Simulation summary

| compound | space group | theory | formation energy [eV/atom] | experiment |
|---|---|---|---|---|
| Tl₂ZnI₄ | P2₁, #4 | r2SCAN+rVV10 | -0.71 | - |
| Mg2Ir3Ge | P63/mmc | r2SCAN | -0.40 | - |
| SrAg₂Se₂ | P3̄m1, #164 | r2SCAN+rVV10 | -1.02 | - |
| YPt2In | P63/mmc | r2SCAN | -1.07 | - |
| Zr2HgC | P63/mmc | PBEsol | -0.69 | - |
| SrSi₂B₂O₈ | Pnma, #62 | r2SCAN+rVV10 | -3.04 | - |
| Cs₂LiTlF₆ | R3̄m, #166 | r2SCAN | -2.68 | - |
| Li₈BaAl | R3̄m, #166 | r2SCAN | 0.00 | - |
| NaSCN | Pca2₁, #29 | PBEsol | -0.31 | NaSCN (Pnma): formation enthalpy -39.94 kcal/mol (298 K) |
| CsHg₂InF₆ | I4̄, #82 | r2SCAN+rVV10 | -2.12 | - |
| TiNbCN | P4/mmm, #123 | r2SCAN | -1.23 | - |
| Cs2WO4 | R3m | r2SCAN | -2.30 | - |